{"compound": "ordered Al1.5Ga0.5SbBi", "space_group": "C2, no. 5", "method": "HSE06", "remark": "doubtful: it includes the strain energy of another functional's geometry", "energy of mixing from Ga2SbBi and Al2SbBi in the I-42d structure [meV/atom]": 3.718}